Formula & Symmetry & Functional & Result \\
\hline
monoclinic Ti4NbRu & #12 & DFT-r2SCAN & product of resistivity and electron mean free path along the least favourable axis 18.1 ×10⁻¹⁶ Ω m²; charge-current spin polarization P_j 0.0 % \\
orthorhombic Ba2AuIn2 & #38 & DFT-r2SCAN & product of resistivity and electron mean free path along the least favourable axis 58.3 ×10⁻¹⁶ Ω m² \\